Simulation summary

1. cubic Na<sub>3</sub>Bi, (110) face, slab thickness = 16.1 Å: r2SCAN+rVV10 (remark: doubtful: it includes the strain energy of another functional's geometry) γ<sub>surf</sub> 0.46 J m⁻²
2. C11b WSi<sub>2</sub>, (001) face, slab thickness = 3.9 Å: PBE (remark: doubtful: it includes the strain energy of another functional's geometry) γ<sub>surf</sub> 2.39 J m⁻²